Calculated properties

We ran HSE06 on the (001) NbPt$_{8}$ surface (space group No. 139) (5.9 Å thick layer) and found that its electron work function is 5.3 eV. We ran HISS on ScTi$_{7}$In$_{2}$C$_{4}$P$_{2}$ (space group No. 39) (two solute atoms far from each other) and found that its density of states within about 0.4 eV of the Fermi energy is 0.350 states/eV per atom. We ran PET-OMat-S (machine-learned potential) on a Pd$_\text{Zn}$ center (6-fold site) in SrZn$_{5}$ (space group No. 191) (substituted fraction x = 1/30) and found that its substitution energy E$_{sub}$ is -1.1 eV. We ran r2SCAN on a neutral Ag$_\text{Ni}$ center in AgNi$_{2}$GaF$_{8}$ (space group No. 65) (24-atom simulation cell) and found that its average nearest-neighbor outward relaxation at the defect site is 0.248 Å and its largest displacement magnitude among host-lattice atoms is 0.621 Å. We ran PBEsol on the (010) Na$_{5}$InO$_{4}$ surface (space group No. 59) (11.4 Å thick layer) and found that its E$_{vac}$ − E$_{VBM}$ is 3.7 eV. We ran LDA on a neutral Si$_\text{i}$ center in Si$_{6}$C (space group No. 160) (42-atom simulation cell) and found that its density of states within about 0.4 eV of the Fermi energy is 0.154 states/eV per atom. We ran r2SCAN+rVV10 on Y2In4O9 (space group Cm) (remark: doubtful: it includes the strain energy of another functional's geometry) and found that its mixing enthalpy with respect to C2/m Y$_{2}$O$_{3}$ and C2/m In$_{2}$O$_{3}$ is -4.458 meV per atom. When the (100) surface of K2CdGeO4 (space group I-4) (11.8 Å film) is calculated with HSE06, the E$_{vac}$ − E$_{VBM}$ is 6.4 eV. We ran r2SCAN on CaLaAgSi$_{3}$ (space group No. 69) and found that its cell parameter a is 8.333 Å, its lattice parameter b is 8.782 Å and its cell length c is 14.48 Å. We ran PBEsol on an Au$_\text{Pd}$ center in PdPtNi$_{2}$Ge$_{2}$ (space group No. 99) (substituted fraction x = 1/4) and found that its substitution energy E$_{sub}$ is 1.4 eV. When Rb$_{3}$Mn$_{2}$Br$_{7}$ (space group No. 139) is calculated with HSE06 (remark: not the ground state), the magnetic moment is 0.8 μB per atom. We ran PBEsol on Zn$_{5}$S$_{2}$Te$_{3}$ (space group No. 119) and found that its heat of formation is -0.5 eV atom⁻¹.